DFT results

BiSbSc2 (P6_3/mmc), (0001) biaxial strain, ε = +0.5% by SevenNet-l3i5 (machine-learned potential) -> lowest ω_opt(Γ) (< 0 if imaginary) 47.27 1/cm
layered hexagonal MgMoN2, (11-20) biaxial strain, ε = +1.6% by r²SCAN (remark: without LO-TO splitting) -> maximum zone-center phonon frequency (no LO-TO splitting) 769 1/cm
CCsNO (R3m) by GGA-PBEsol -> me* 0.61 mₑ
LaZnAl (Imm2), -2% biaxial strain in the (001) plane by GGA-PBEsol (remark: without LO-TO splitting) -> maximum zone-center phonon frequency (no LO-TO splitting) 283 1/cm
GaHf2Pt2Sb (I-42d) by r²SCAN -> density 12.73 g/cm^3, average nearest-neighbor distance 2.670 Å, a-axis length 6.261 Å, length of lattice vector c 12.49 Å, mean distance between the gallium site and the 4 closest atoms 2.691 Å
AlCu4ScSiTi (P4/mmm) by rMS-RPBEl -> formation enthalpy -0.33 eV/atom
Ag3Pt5 (Amm2) by M11-L (remark: doubtful) -> N(E) within ~0.2 eV of EF 0.476 states/eV per atom
Li2O4RhTl (P2/m) by HSE (remark: without LO-TO splitting) -> maximum zone-center phonon frequency (no LO-TO splitting) 510 1/cm
IO6PtRb (P312) by GGA-PBEsol -> bulk modulus 56 GPa
ordered Mg0.5Cd0.25Hg0.25S0.5Se0.5 (Pmm2) by mBEEF -> me* 0.20 mₑ
CHfNTi (Pmma) by HISS -> N(E) within ~0.2 eV of EF 0.321 states/eV per atom
ordered Cd0.5Hg0.5S0.25Se0.25Te0.5 (Cmm2) by r²SCAN (remark: without LO-TO splitting) -> maximum zone-center phonon frequency (no LO-TO splitting) 246 1/cm
B2S3 (Cmc2_1) by GGA-PBEsol -> lowest ω_opt(Γ) (< 0 if imaginary) 154.7 1/cm, relative permittivity εr (electronic contribution, averaged over directions) 7.548, orientationally averaged refractive index in the long-wavelength limit 2.747
Ag2CaCl6Pb (R3) by vdW-DF3-opt1 -> V/N 25.9 Å³/atom
InNiSb (F-43m) by GGA-PBEsol -> V/N 19.7 Å³/atom
PtNiGe2Si2 (R-3m), +2.4% uniaxial strain along [0001] by r²SCAN -> a-axis length 4.019 Å, length of lattice vector c 20.27 Å, density 7.997 g/cm^3, average nearest-neighbor distance 2.451 Å, d_min(Si–first shell) 2.432 Å, largest Si–ligand distance in the first coordination shell 2.506 Å
AsGe5Nb3 (C2) by r²SCAN (remark: without LO-TO splitting) -> maximum zone-center phonon frequency (no LO-TO splitting) 261 1/cm
Cl6NaRbTe (P312), uniaxial ε_[1-100] = -3.6%, ε⊥ = 0 by DD-RSH-CAM -> computed E_gap 5.38 eV
CuLiMgZn (F-43m) by WC -> V/N 14.4 Å³/atom
Cu5Ti (F-43m) by r2SCAN+SOC -> N(E) within ~0.2 eV of EF 0.664 states/eV per atom
GaHfMo (P4/nmm) by DFT-LDA -> N(E) within ~0.4 eV of EF 0.447 states/eV per atom
AlNi2Pt (I-4m2) by GGA-PBEsol -> a-axis length 3.721 Å, length of lattice vector c 7.079 Å, density 11.50 g/cm^3, average nearest-neighbor distance 2.568 Å
ReS3TeV (P3m1) by r2SCAN+D3(BJ) (remark: doubtful: a missing or small moment may come from starting with too little spin, or none; without LO-TO splitting) -> maximum zone-center phonon frequency (no LO-TO splitting) 421 1/cm
NbRuSi (P-6m2) by RPA@r2SCAN -> formation enthalpy -0.52 eV/atom